First-principles data

According to PBEsol, a neutral Pd vacancy (site 3 of 4) in Pd₄Zr₃Sb₄ (P1) (33-atom host supercell) has an average DOS within approximately ±0.4 eV of the Fermi level of 0.382 states/eV per atom. At the mBEEF level, the (110) facet of PdTa (P4/mmm) (11.8 Å thick layer) shows an average DOS within approximately ±0.2 eV of the Fermi level of 0.872 states/eV per atom. According to PBEsol, the (100) facet of FeZr₃ (Cmcm) (8.1 Å thick layer) has a net magnetic moment μ of 0.1 μB per atom. According to HSE06, the (001) surface of Ti2Rh (I4/mmm) (9.7 Å film) has a theoretical Eg of 0.0 eV. Experimentally, bulk Ti2Rh (phase not stated) has a band gap of 0 eV (a metal, no gap). According to HSE06, Co substituting for Ni in Ti4NiCu (P4/mmm) (1 in 4) has an average DOS within approximately ±0.4 eV of the Fermi level of 0.485 states/eV per atom. According to r2SCAN, the (100) facet of BiInAg (Immm) (6.2 Å thick layer) has an average nearest-neighbor distance ⟨dNN⟩ of 2.864 angstrom, a vertical distance between the film's topmost and bottommost nuclei of 5.069 angstrom and a closest atom–atom distance of 2.639 angstrom. According to PBEsol, MoTaZr₂C₄ (P1) has an average DOS within approximately ±0.4 eV of the Fermi level of 0.363 states/eV per atom. At the PBEsol level, a neutral P vacancy (site 3 of 7) in In7AlP7As (Pm) (32-atom cell, from the pure elements) shows a ΔEf of 2.5 eV. At the r2SCAN level, a neutral Sr vacancy (next to 2 Ga and 5 Pt) in Sr4Pt3Ga (Pmm2) (32-atom cell) shows an average outward relaxation of the first-neighbor shell around the defect of -0.378 angstrom and a maximum atomic displacement in the host lattice of 1.593 angstrom. According to HISS, Pd substituting for Cu (next to 6 Al and 6 Cu) in Ag2Cu2Al3 (R3m) (1 in 8) has an average DOS within approximately ±0.4 eV of the Fermi level of 0.223 states/eV per atom. At the mTASK level, a neutral Se-on-Te antisite (next to 2 Mo and 1 W) in a sheet of WMo2Se3Te3 (27-atom cell) (remark: doubtful) shows an ionisation energy of 4.8 eV. At the r2SCAN level, the (110) facet of ordered Mg₀.₅Zn₀.₅Sc (P4/mmm) (9.4 Å thick layer) shows an average DOS within approximately ±0.2 eV of the Fermi level of 1.245 states/eV per atom.